Calculations on Co diffusion along the (11-22)[1-100] symmetric tilt grain boundary in hcp Ru with DFT-PBEsol (remark: the same calculation in r2SCAN missed its lab check) yield an E_seg relative to the most stable bulk Ru site (negative = bound) of -0.10 eV.